{"formula": "Ru₂MoNb₃", "case": "(010) film, about 13 Å thick ({110} on the underlying cubic axes), with Rh for the outermost Ru", "xc": "hybrid DFT (HSE06)", "calculated band gap [eV]": 0.00}
{"formula": "MgZr3Rh4", "sg": "R-3m", "case": "(11-20) surface, 4.6 Å film", "xc": "HSE03", "calculated band gap [eV]": 0.00}
{"formula": "GaVO₃", "sg": "P6₃/mmc, hexagonal", "xc": "hybrid DFT (HSE06)", "calculated band gap [eV]": 2.82}
{"formula": "VTaHfC₂", "sg": "R3m, rhombohedral", "xc": "HSE03", "calculated band gap [eV]": 0.00}
{"formula": "Pd₃Pt₅", "sg": "P4/mmm, tetragonal", "case": "(110) facet, 3.9 Å film", "xc": "optB88-vdW", "calculated band gap [eV]": 0.00}
{"formula": "PdZrSc₂", "sg": "P4/mmm, tetragonal", "case": "(110) facet, 7.0 Å film", "xc": "HISS", "calculated band gap [eV]": 0.00}
{"formula": "BiCaS₂Br", "sg": "C2/m, monoclinic", "case": "(010) facet, 6.0 Å film", "xc": "HSE12", "calculated band gap [eV]": 2.70}
{"formula": "Ni₅Mo", "sg": "Cmmm, orthorhombic", "xc": "DFT (r2SCAN)", "calculated band gap [eV]": 0.00}
{"formula": "Zn₃Pd₂Ti", "sg": "P4mm, tetragonal", "xc": "hybrid DFT (HSE06)", "calculated band gap [eV]": 0.00}
{"formula": "TlCO2H", "case": "(001) film, about 9 Å thick, with S for the outermost O", "xc": "DFT (r2SCAN)", "calculated band gap [eV]": 2.56}
{"formula": "RhMg₂Ca₈", "case": "(001) film, about 13 Å thick (on the ordered crystal's own axes), with Sr for the outermost Ca", "xc": "DFT (r2SCAN)", "calculated band gap [eV]": 0.00}
{"formula": "AlIn₃Pd₄", "sg": "P4/mmm, tetragonal", "case": "(110) facet, 6.6 Å film", "xc": "HSE12", "calculated band gap [eV]": 0.00}